Computed values

Crystal; Symmetry; Method; Remark; Result
rhombohedral La4PtAgAu2; R-3m, #166; DFT-r2SCAN; -; "absorptive part of the interband relative permittivity at 0.5 eV 48; absorptive part of the interband relative permittivity at 0.75 eV 33; absorptive part of the interband relative permittivity at 1 eV 27; absorptive part of the interband relative permittivity at 1.25 eV 18; absorptive part of the interband relative permittivity at 1.5 eV 15; absorptive part of the interband relative permittivity at 2 eV 15"
monoclinic NiH2I2; C2/m, #12; r2SCAN+U+rVV10; -; largest sphere-integrated spin magnetic moment 1.52 μ_B
Ag3BiTe4; Pmn21; r2SCAN+rVV10; metallic, and in good metals electrons carry most of the heat; "B/G 6.44; longitudinal sound velocity vL 2.74 km/s; transverse sound velocity 0.98 km/s; mean acoustic wave velocity 1.12 km/s; Debye temperature θD 103 K; lower limit of lattice thermal conductivity 0.25 W/mK"
tetragonal Ta2MoPd; P4/mmm, #123; DFT-r2SCAN; -; average imaginary part of the interband relative permittivity (800–2500 nm) 33
orthorhombic CaMnSb3; Pbcm, #57; DFT-r2SCAN; -; "largest sphere-integrated spin magnetic moment 3.80 μ_B; total energy of the lowest non-AM ordering minus that of the lowest AM ordering -65 meV per magnetic atom"
monoclinic Ca2MnTaO6; P2_1/c, #14; r2SCAN+U; -; net spin moment 0.00 μ_B/atom
monoclinic C18H20; P2_1/c, #14; r2SCAN+rVV10; -; formation energy from the elements -0.07 eV per atom
monoclinic Ra2AcNbO6; C2/m, #12; DFT-r2SCAN; -; volume per atom 17.4 Å³/atom
Bi2GaSe4Cl; C2/m; r2SCAN+rVV10; -; "energy above hull (E_hull) 49 meV/atom; cohesive energy per atom 3.14 eV per atom; theoretical density 6.93 g/cm3; SOC-corrected formation energy -0.548 eV per atom"
Ti2MoCu; P4/mmm; DFT-r2SCAN; -; electronic density of states at the Fermi level N(EF) 0.91 per eV per atom
orthorhombic LuNiSi2; Cmcm, #63; DFT-r2SCAN; -; "absorptive part of the interband relative permittivity at 3 eV 15; absorptive part of the interband relative permittivity at 5 eV 9.5"
tetragonal DyNiB4; I4/mmm, #139; DFT-r2SCAN; -; "shortest B–B distance 1.68 Å; shortest Ni–B bond length 2.07 Å; shortest Dy–B bond length 2.75 Å"